With r2SCAN+rVV10, we obtain for a loss peak (mostly the O-H stretch of OH bonded to Hf) in the infrared difference spectrum (after less before, reacting groups only, field normal to the surface, 20 cm-1 line width) of the step OH* + aniline → NHPh* + H2O on hydroxylated (-111) surface of monoclinic HfO2 with 2.3 terminal OH/nm² and 2.3 bridging OH/nm² (1.3 nm² supercell) (remark: such values missed their lab check in r2SCAN+rVV10; the product may have lower forms) a vibrational frequency in the harmonic approximation of 3809 1/cm.

With LAK on r2SCAN geometries, we obtain for a Zn atom (neighbours O at 1.89, 1.93, 2.03 and 2.04 Å; nearest metal In at 2.90 Å; 4.15 Å from the defect) at interstitial H (charge 0; as H on metal; nearest metals In at 2.3 Å, In at 2.5 Å, In at 2.6 Å, Ga at 2.7 Å and In at 2.8 Å) in amorphous InGaZnO4 with a low mass density of 4.75 g cm⁻³ (remark: a learned potential made the glass; the structure isn't a minimum in HSE06; the isotropic part lacks core polarization; this form is never the stable one in HSE06) an isotropic HFCC of ⁶⁷Zn of 16.6 MHz, a smallest-magnitude ⁶⁷Zn A-tensor principal component of 14.6 MHz, a zinc-67 principal hyperfine parameter A of intermediate magnitude of 15.1 MHz and a largest-magnitude principal component of the zinc-67 hyperfine interaction of 20.0 MHz.

With ωB97X-D3(BJ), we obtain for the transition state of the gas-phase ligand exchange Ru(EtCp)(dmpd) + AlH3 → RuH(EtCp) + AlH2(dmpd) (singlet path, step 1 of 2; dmpd: 2,4-dimethylpentadienyl) a distance between the Ru and C atoms whose bond is broken in the reaction of 2.15 angstrom, a Mayer bond order of the reaction's scissile Ru–C bond of 2.40, a distance between the Al and H atoms whose bond is broken in the reaction of 1.62 angstrom, a Mayer bond order of the reaction's scissile Al–H bond of 0.76, a r(Ru–H) for the bond made in the reaction of 2.41 angstrom and a Mayer bond order for the ruthenium–hydrogen bond established in the course of the reaction of 0.15.

With r2SCAN+rVV10//rev-vdW-DF2, we obtain for Ru(cyclo[CCHCHCHCH]) adsorbed on Ru(0001) (remark: the same calculation in rev-vdW-DF2 missed its lab check) a formation energy relative to Ru(s), CH4(g) and H2(g) of 5.91 eV.

Calculations on a Ga atom (bonded to 4 O; 2.81 Å from the defect) at interstitial H (charge -1; as H on metal; nearest metals In at 1.9 Å, In at 2.0 Å, Ga at 2.8 Å, In at 3.0 Å and In at 3.1 Å) in In-Ga-Zn oxide (amorphous, 4:1:1 metal atomic ratio) with r2SCAN (remark: such values missed their lab check; a learned potential made the glass; usually not the lowest form at this charge) yield a ⁷¹Ga C_Q of 22.7 MHz and an asymmetry parameter η of the electric field gradient tensor of 0.48.

With detailed balance with unit sticking on rev-vdW-DF2, we obtain for CH3CH2CH2CH3 surface species on an Al3Ti(110) slab with aluminum termination (remark: this method missed its lab check on binding energies) a log10(k_des/s⁻¹) at 200 °C of 12.2, a log10(k_des/s⁻¹) at 300 °C of 12.6 and a log10(k_des/s⁻¹) at 400 °C of 13.0.

With LAK ΔSCF on r2SCAN geometries, we obtain for an O atom (neighbours Zn at 1.88 Å (which has 3 O), Zn at 2.06 Å (4 O), Zn at 2.06 Å (4 O), In at 2.19 Å (6 O)) in amorphous In-Zn mixed oxide with a molar In-to-Zn ratio of 1:3 (quenched structure 4, no defects) (remark: not checked against measurements; a learned potential made the glass) an oxygen 1s core-level binding energy minus its mean value in the film without defects of 0.16 eV.

With scalar-relativistic r2SCAN, we obtain for a neutral Rb atom interacting with a neutral Au atom in vacuum (zero of energy at infinitely separated atoms, lowest electronic state obtained) (remark: not checked against measurements) an interatomic potential energy U(r) at r = 0.35 Å of 9940.6 eV, an interatomic potential energy U(r) at r = 0.4 Å of 6856.9 eV, an interatomic potential energy U(r) at r = 0.45 Å of 4827.5 eV, an interatomic potential energy U(r) at r = 0.5 Å of 3428.6 eV, an interatomic potential energy U(r) at r = 0.6 Å of 1838.8 eV and an interatomic potential energy U(r) at r = 0.7 Å of 1069.0 eV.